Calculated properties

Within PET-MAD-S 1.6 (machine-learned potential), LaAlF6 [Fm-3m] (remark: without LO-TO splitting) is found to have a top zone-centre optical mode of 627 1/cm. NbOFBr2 [C2] was studied in r2SCAN+D3(BJ) (remark: without LO-TO splitting), where its top zone-centre optical mode equals 676 1/cm. Within r2SCAN, Hg2Cd4S3Se3 [P3m1] (remark: without LO-TO splitting) is found to have a top zone-centre optical mode of 286 1/cm. K2CoF2Br2 [C2/m] (+1% biaxial strain in the (001) plane) was studied in r2SCAN (remark: without LO-TO splitting), where its top zone-centre optical mode equals 471 1/cm. Within PET-OMAD-S (machine-learned potential), WC-type NbN [P-6m2] (at 7.5 GPa) (remark: without LO-TO splitting) is found to have a top zone-centre optical mode of 568 1/cm. Within HSE06, Mg3Zn2Cu [Cmmm] (remark: without LO-TO splitting) is found to have a top zone-centre optical mode of 256 1/cm. Within rev-vdW-DF2, SnZnSe2 [P63mc] (remark: without LO-TO splitting) is found to have a top zone-centre optical mode of 225 1/cm. NaAg2ScCl6 [R-3] (under uniaxial strain of +2% in the [1-100] direction, other dimensions fixed) was studied in PBEsol (remark: without LO-TO splitting), where its top zone-centre optical mode equals 276 1/cm. Ir4P4Te3S [R3] (-3% biaxial strain in the (0001) plane) was studied in PBEsol (remark: without LO-TO splitting), where its top zone-centre optical mode equals 433 1/cm. Within r2SCAN, Sc3InN4 [Pm-3m] (3 GPa) (remark: without LO-TO splitting) is found to have a top zone-centre optical mode of 555 1/cm. Within PET-OMAD-S (machine-learned potential), TiTaNbAl [F-43m] (with the lattice vectors of TiTaMoAl) (remark: without LO-TO splitting) is found to have a top zone-centre optical mode of 334 1/cm. Sr2AsPS6 [R3] was studied in rVV10 (remark: without LO-TO splitting), where its top zone-centre optical mode equals 545 1/cm.